DFT results

cubic AlP, P-site N (N(P)), charge-neutral; HSE06; distance from N to Al (the 4 nearest Al): 2.02 Å; stretching force constant between N and Al (the 4 nearest Al): 3.4 eV/Å²